[r2SCAN] ZrCo2Ni4, slab model of the (101) surface, ≈11-Å-thick layer with the outermost Ni substituted by Pt, indices in the ordered crystal's lattice basis (remark: doubtful): workfunction = 5.1 eV
[PBEsol] Hf3Zr2TiN6 (P-3m1), P-on-N substitution (site 3 of 3), 1 of 24 replaced: density of states within about 0.4 eV of the Fermi energy = 0.322 states/eV per atom